Crystal  Case  Theory  Remark  Isotropic ¹¹B hyperfine coupling a [MHz]  Axial ¹¹B hyperfine coupling b (A∥ = a + 2b) [MHz]  Quadrupole coupling eQVzz/h of ¹¹B [MHz]  Net spin on the atom (in its Voronoi cell) [electrons]
h-boron nitride  oxygen substituting for nitrogen neighboring silicon substituting for boron, at the measured lattice, charge -1, spin 1/2, about C1 symmetry, nucleus: B with 3 N at 1.43 to 1.46 Å, 2.69 Å from the atom with the most spin  DD-PBE0 on HSE06 geometries  this charge is never the stable one  12.1  0.95  3.73  0.008